Computed values

When an O dangling bond (backed by one Si) with F in place of the O (charge 0; 5.8 Å into the amorphous SiO2 from the interface; nearest its centre are F at 0.0 Å, Si at 1.6 Å and O at 2.6 Å) in a stack of SiO2/Si0.75Ge0.25(110) stack with the Si0.75Ge0.25 coherently strained to silicon is calculated with PBEsol on HSE06 geometries (remark: atoms' shifts narrowly missed their lab check; one small model of the interface), the initial-state O 1s binding-energy shift caused by the defect (mean over 2 atoms 3.5 Å from the defect's centre) is 0.09 eV, the initial-state Si 2p binding-energy shift caused by the defect (one atom 3.5 Å from the defect's centre) is -0.10 eV, the initial-state O 1s binding-energy shift caused by the defect (one atom 3.8 Å from the defect's centre) is -0.08 eV, the initial-state O 1s binding-energy shift caused by the defect (one atom 4.0 Å from the defect's centre) is 0.01 eV, the initial-state Si 2p binding-energy shift caused by the defect (one atom 4.0 Å from the defect's centre) is 0.06 eV and the initial-state Si 2p binding-energy shift caused by the defect (one atom 4.1 Å from the defect's centre) is 0.05 eV.
When interstitial H (charge -1; 2.4 Å into the amorphous SiO2 from the interface; nearest its centre are H at 0.0 Å, H at 0.7 Å and O at 2.4 Å) in a stack of SiO2/Si(111) is calculated with PBEsol on HSE06 geometries (remark: atoms' shifts narrowly missed their lab check; one small model of the interface; a bond of the stack has broken), the initial-state O 1s binding-energy shift caused by the defect (one atom 2.4 Å from the defect's centre) is -0.29 eV, the initial-state O 1s binding-energy shift caused by the defect (one atom 2.6 Å from the defect's centre) is -0.29 eV, the initial-state O 1s binding-energy shift caused by the defect (one atom 2.8 Å from the defect's centre) is -0.22 eV, the initial-state Si 2p binding-energy shift caused by the defect (one atom 2.8 Å from the defect's centre) is -0.25 eV, the initial-state O 1s binding-energy shift caused by the defect (one atom 2.9 Å from the defect's centre) is -0.22 eV and the initial-state O 1s binding-energy shift caused by the defect (one atom 3.1 Å from the defect's centre, the lower in value of 2 sorts there) is -0.30 eV.
When interstitial O (1.3 Å outside the electrode's outer plane; nearest its centre are O at 0.0 Å, Al at 1.8 Å and W at 2.0 Å) in a stack of a-Al2O3 between two W(110) contacts (6.2 extra O/nm²) is calculated with PBEsol on r²SCAN geometries (remark: atoms' shifts narrowly missed their lab check; one small model of the interface; the stack has a lower, rebuilt form), the initial-state O 1s binding-energy shift caused by the defect (one atom 2.7 Å from the defect's centre, the higher in value of 2 sorts there) is 0.07 eV, the initial-state O 1s binding-energy shift caused by the defect (one atom 2.8 Å from the defect's centre, the lower in value of 2 sorts there) is -0.27 eV, the initial-state O 1s binding-energy shift caused by the defect (one atom 2.8 Å from the defect's centre, the higher in value of 2 sorts there) is -0.10 eV, the initial-state O 1s binding-energy shift caused by the defect (one atom 2.9 Å from the defect's centre) is -0.02 eV, the initial-state Al 2p binding-energy shift caused by the defect (one atom 3.2 Å from the defect's centre) is -0.05 eV and the initial-state W 4f binding-energy shift caused by the defect (one atom 3.4 Å from the defect's centre) is -0.06 eV.
When In on Al's site (charge 0; 2.1 Å into the amorphous Al2O3 from the interface; nearest its centre are In at 0.0 Å, O at 2.0 Å and O at 2.0 Å) in a stack of a-Al2O3 on a-InGaZn4O7 is calculated with PBEsol on HSE06 geometries (remark: atoms' shifts narrowly missed their lab check; one small model of the interface), the initial-state O 1s binding-energy shift caused by the defect (one atom 3.4 Å from the defect's centre) is 0.08 eV, the initial-state Al 2p binding-energy shift caused by the defect (one atom 3.4 Å from the defect's centre) is -0.20 eV, the initial-state O 1s binding-energy shift caused by the defect (one atom 3.6 Å from the defect's centre) is 0.09 eV and the initial-state Al 2p binding-energy shift caused by the defect (one atom 3.6 Å from the defect's centre) is 0.05 eV.